Simulation summary

| Compound | System | Theory | Remark | Surface energy (mean of both faces, relative to the crystal and free HF and H2O at 0 K) [J/m2] | Energy relative to the bulk monoclinic (P21/c) phase and free HF and H2O at 0 K [meV per cation] | Energy change from the bare film (per O replaced by 2 F, taking up HF and giving off H2O, negative if favorable) [eV] | Change in ionisation energy from the bare film (from the bulk band edge, mean of both faces) [eV] |
|---|---|---|---|---|---|---|---|
| vacuum-separated Hf0.5Zr0.5O2 (101) slab containing 8 cation planes and constructed from the tetragonal structure (space group P42/nmc) | top and bottom each with 4 replacement(s) of one O by 2 F per 45 Å² cell, alternating atomic layers of Hf and Zr, (hkl) in the 3.6 × 3.6 × 5.2 Å setting | one-shot HSE06 on r²SCAN+rVV10 orbitals and geometries | not checked against measurements; it may have no barrier to the lower form; only metastable | -0.86 | -26.0 | -1.436 | 0.66 |